Q: What does TM give for a (001)-oriented InY2N surface (space group Cmcm) (4.8 Å film) (remark: doubtful: it includes the strain energy of another functional's geometry)?
A: The surface energy is 1.20 J/m².

Task: estimate the GAM result for the (001) surface of Ni2PtF8 (space group C2/m) (8.3 Å film) (remark: not the ground state; doubtful: it includes the strain energy of another functional's geometry).
Answer: surface energy 0.08 J/m²

Task: estimate the EAM (force field) result for the (0001) surface of Ni3Cu2Al (space group P-3m1) (6.2 Å film).
Answer: surface energy 1.52 J/m²

Task: estimate the r²SCAN result for a (100)-oriented Cu2NiSi surface (space group I-4m2) (5.4 Å film).
Answer: surface energy 1.81 J/m²